DFT results

1. Ru(cymene)(tmm) adsorbed on Ru(0001) precovered with 7.5 CO per nm², 1.59 nm² cell, cymene: p-cymene, tmm: trimethylenemethane: optB88-vdW//rev-vdW-DF2 (remark: the same calculation in rev-vdW-DF2 missed its lab check on clean surfaces) adsorption energy E_ads (negative = bound) -1.84 eV, coverage-induced change in adsorption energy from the clean surface (positive if weaker) -0.10 eV
2. adsorbed OH on bare amorphous HfO2, adsorbed without dissociation, 0.84/nm²: rev-vdW-DF2//r²SCAN+rVV10 (remark: not checked against measurements; one small patch, and a learned potential made the glass) adsorption energy (negative if bound) -2.16 eV